DFT results

| crystal | case | theory | remark | result |
|---|---|---|---|---|
| low quartz (SiO2) | P(Si)-Zr(Si) associate, charge +1, atom: P with 4 O at 1.51 to 1.54 Å, part of the defect | HSE06 ΔSCF on r2SCAN geometries | such values missed their lab check, which had only other elements | P 2p XPS chemical shift vs. P on the Si site (q = +1) -0.47 eV |
| zinc-blende Si0.5Ge0.5 | P(Si)-H(i) associate, an ordered alloy, charge 0, atom: P with 1 H at 1.49 Å and 4 Ge at 2.38 to 2.73 Å, part of the defect | r2SCAN ΔSCF | such values missed their lab check, which had only other elements; one k-point can split like atoms by about 0.3 eV | P 2p XPS chemical shift vs. P on the Ge site (q = +1) -0.55 eV; initial-state term of ΔEB(P 2p) (reference: P on the Ge site, defect charge +1) -0.53 eV; core-hole screening contribution to the P 2p binding-energy shift with respect to substitutional P_Ge with charge +1 -0.02 eV |